According to r2SCAN+rVV10, a surface Mo atom (bonded to 10 Mo, and to F and Ta of the adsorbate; level with the adsorbate-free surface's top heavy atom) beside intact adsorbed TaF5 on clean Mo(110) (coverage 0.89 per nm²) (remark: partly dissociated, with a bond stretched by over 18%) has a lower end of the Mo–Mo bond-length range of 2.66 Å, a max. Mo-Mo bond distance of 3.27 Å, a Mo(surface)-F(adsorbate) bond distance of 2.24 Å and a Mo(surface)-Ta(adsorbate) bond distance of 2.58 Å.